Calculated properties

Calculations on Ni(HSeO3)2·4H2O (C2/c) with r2SCAN+U+rVV10 yield a convex hull distance ΔE_hull of 2 meV/atom and a mass density of 2.76 g cm⁻³.
With GW (G0W0 from r2SCAN), we obtain for monoclinic NaScSi2O6 (C2/c, No. 15) a calculated smallest direct band-gap energy Eg,dir of 8.70 eV, a spectral weight of the quasiparticle peak at the VBM of 0.79 and a spectral weight of the quasiparticle peak at the CBM of 0.85.
Calculations on monoclinic Y6SbP2S3 (C2/m, No. 12) with r²SCAN yield a calculated fundamental gap including spin–orbit effects of 0.00 eV.
With r2SCAN+rVV10, we obtain for rhombohedral FrSbO3 (R-3, No. 148) a bulk modulus B of 30 GPa.
With HSE06, we obtain for Rb2PrCl5 (Pnma) (remark: 4f levels left out) a calculated smallest direct band-gap energy Eg,dir of 6.16 eV.
Calculations on CsIn5S8 (C2/m) with r²SCAN yield a DOS effective mass md* of the conduction band of 0.21 m_e, a CB effective density of states at 300 K of 2.4e+18 per cm³, a ΔE to next CB of 0.75 eV, an effective mass (holes) of 1.4 m_e, an effective hole mass for density of states calculations of 3.2 m_e and an effective valence band density of states (300 K) of 1.5e+20 per cm³.
Calculations on Mg4NiRh (P4/mmm) with r²SCAN yield a volume-normalised absorption cross-section of a small spherical particle in water over 400–700 nm of 18 μm²/μm³ and a volume-normalised absorption cross-section of a small spherical particle in water over 700–1350 nm of 6.1 μm²/μm³.
With r²SCAN, we obtain for cubic Er4Rh7Ge6 (Im-3m, No. 229) a mean atoms-in-molecules (AIM) basin volume for Er of 14.2 Å³, a mean atoms-in-molecules (AIM) basin volume for Rh of 18.2 Å³ and a mean atoms-in-molecules (AIM) basin volume for Ge of 17.0 Å³.